vdW-DF2 predicts that L12 GaFe3 (without spin polarization) has a density of states within about 0.4 eV of the Fermi level of 2.273 states/eV per atom.

DFT-PBE gives Re2Ta2S7Se [No. 156] a density of states within about 0.4 eV of the Fermi level of 0.707 states/eV per atom and a largest spin moment on one atom of 0.000 μB.

r2SCAN+D3(BJ) predicts that Zr3CN2 [No. 12] has a density of states within about 0.4 eV of the Fermi level of 0.279 states/eV per atom.

DFT-PBEsol predicts that WInO3 [No. 221] (initial structure: R-3c) (remark: doubtful) has a density of states within about 0.4 eV of the Fermi level of 0.248 states/eV per atom.